Computed values

isolated Ar⁰–Sb⁰ atom pair, lowest electronic state found, relative to the separate atoms by scalar-relativistic PBE0 (remark: not checked against measurements) => interaction energy (1.2 Å apart) 77.09 eV, interaction energy (1.3 Å apart) 53.28 eV, interaction energy (1.4 Å apart) 36.68 eV, interaction energy (1.5 Å apart) 25.25 eV, interaction energy (1.6 Å apart) 17.46 eV, interaction energy (1.8 Å apart) 8.598 eV
isolated C⁰–Ta⁰ atom pair, lowest electronic state found, relative to the separate atoms by scalar-relativistic r2SCAN (remark: not checked against measurements) => interaction energy (0.5 Å apart) 665.0 eV, interaction energy (0.6 Å apart) 369.1 eV, interaction energy (0.7 Å apart) 210.2 eV
isolated Al⁰–Ga⁰ atom pair, lowest electronic state found, relative to the separate atoms by scalar-relativistic MP2 (remark: not checked against measurements) => interaction energy (0.5 Å apart) 796.0 eV, interaction energy (0.6 Å apart) 469.1 eV, interaction energy (0.7 Å apart) 276.1 eV, interaction energy (0.8 Å apart) 162.4 eV, interaction energy (0.9 Å apart) 98.88 eV, interaction energy (1 Å apart) 62.97 eV
isolated Se⁰–Ru⁰ atom pair, lowest electronic state found, relative to the separate atoms by scalar-relativistic r2SCAN (remark: not checked against measurements) => interaction energy (0.3 Å apart) 9309.0 eV, interaction energy (0.35 Å apart) 6205.5 eV, interaction energy (0.4 Å apart) 4338.8 eV, interaction energy (0.45 Å apart) 3143.8 eV, interaction energy (0.5 Å apart) 2243.4 eV, interaction energy (0.6 Å apart) 1197.9 eV
isolated V⁰–Rh⁰ atom pair, lowest electronic state found, relative to the separate atoms by scalar-relativistic CCSD(T) (remark: not checked against measurements) => interaction energy (0.8 Å apart) 299.8 eV, interaction energy (0.9 Å apart) 174.0 eV, interaction energy (1 Å apart) 103.1 eV, interaction energy (1.1 Å apart) 60.60 eV, interaction energy (1.2 Å apart) 34.41 eV
isolated P⁰–Hf⁰ atom pair, lowest electronic state found, relative to the separate atoms by scalar-relativistic CCSD(T) (remark: not checked against measurements; lacks spin-orbit coupling, which matters here) => interaction energy (1.8 Å apart) -0.248 eV, interaction energy (2 Å apart) -3.040 eV
isolated Mg⁰–Al⁰ atom pair, lowest electronic state found, relative to the separate atoms by scalar-relativistic ωB97M-V (remark: not checked against measurements) => interaction energy (0.1 Å apart) 11600.4 eV, interaction energy (0.125 Å apart) 8148.0 eV, interaction energy (0.15 Å apart) 6021.5 eV, interaction energy (0.2 Å apart) 3581.2 eV, interaction energy (0.25 Å apart) 2264.5 eV, interaction energy (0.3 Å apart) 1500.9 eV
isolated Y⁰–Xe⁰ atom pair, lowest electronic state found, relative to the separate atoms by scalar-relativistic PBE0 (remark: not checked against measurements) => interaction energy (0.8 Å apart) 628.2 eV, interaction energy (0.9 Å apart) 404.4 eV, interaction energy (1 Å apart) 272.9 eV, interaction energy (1.1 Å apart) 189.4 eV, interaction energy (1.2 Å apart) 133.5 eV, interaction energy (1.3 Å apart) 94.95 eV
an isolated pair of neutral He and Cl atoms, lowest electronic state found, relative to the separate atoms by scalar-relativistic PBE0 (remark: not checked against measurements) => interaction energy (0.05 Å apart) 7008.6 eV, interaction energy (0.07 Å apart) 4487.8 eV, interaction energy (0.1 Å apart) 2682.6 eV, interaction energy (0.125 Å apart) 1892.6 eV, interaction energy (0.15 Å apart) 1402.7 eV, interaction energy (0.2 Å apart) 858.1 eV
isolated Sc⁰–W⁰ atom pair, lowest electronic state found, relative to the separate atoms by scalar-relativistic r2SCAN (remark: not checked against measurements; lacks spin-orbit coupling, which matters here) => interaction energy (1.6 Å apart) 4.298 eV, interaction energy (1.8 Å apart) -0.373 eV, interaction energy (2 Å apart) -1.759 eV
isolated Mo⁰–Sn⁰ atom pair, lowest electronic state found, relative to the separate atoms by scalar-relativistic r2SCAN (remark: not checked against measurements) => interaction energy (0.8 Å apart) 596.5 eV, interaction energy (0.9 Å apart) 368.0 eV, interaction energy (1 Å apart) 237.2 eV, interaction energy (1.1 Å apart) 157.1 eV, interaction energy (1.2 Å apart) 105.3 eV, interaction energy (1.3 Å apart) 70.97 eV
isolated Al⁰–Ag⁰ atom pair, lowest electronic state found, relative to the separate atoms by scalar-relativistic LDA (remark: not checked against measurements) => interaction energy (0.5 Å apart) 1150.5 eV, interaction energy (0.6 Å apart) 654.9 eV, interaction energy (0.7 Å apart) 398.4 eV, interaction energy (0.8 Å apart) 252.3 eV, interaction energy (0.9 Å apart) 159.4 eV, interaction energy (1 Å apart) 98.74 eV
an isolated pair of neutral Hf atoms, lowest electronic state found, relative to the separate atoms by scalar-relativistic r2SCAN (remark: not checked against measurements) => interaction energy (0.4 Å apart) 9854.5 eV, interaction energy (0.45 Å apart) 6841.4 eV, interaction energy (0.5 Å apart) 4834.2 eV, interaction energy (0.6 Å apart) 2474.1 eV, interaction energy (0.7 Å apart) 1319.4 eV, interaction energy (0.8 Å apart) 742.8 eV
an isolated pair of neutral O and Ge atoms, lowest electronic state found, relative to the separate atoms by scalar-relativistic CCSD(T) (remark: not checked against measurements) => interaction energy (1 Å apart) 31.08 eV, interaction energy (1.1 Å apart) 13.97 eV, interaction energy (1.2 Å apart) 3.869 eV, interaction energy (1.3 Å apart) -1.857 eV, interaction energy (1.4 Å apart) -4.905 eV
isolated Ti⁰–Ir⁰ atom pair, lowest electronic state found, relative to the separate atoms by scalar-relativistic LDA (remark: not checked against measurements; lacks spin-orbit coupling, which matters here) => interaction energy (1.6 Å apart) -4.131 eV, interaction energy (1.8 Å apart) -7.632 eV
isolated Ne⁰–Cu⁰ atom pair, lowest electronic state found, relative to the separate atoms by scalar-relativistic MP2 (remark: not checked against measurements) => interaction energy (0.45 Å apart) 774.0 eV, interaction energy (0.5 Å apart) 561.6 eV, interaction energy (0.6 Å apart) 316.2 eV, interaction energy (0.7 Å apart) 190.7 eV, interaction energy (0.8 Å apart) 119.0 eV, interaction energy (0.9 Å apart) 73.17 eV